Simulation summary

crystal, symmetry, theory, V/N [Å3/atom]
K2Zn3SiAs4, "C222, orthorhombic", r²SCAN, 23.3
MoPt4, "Immm, orthorhombic", r²SCAN, 15.2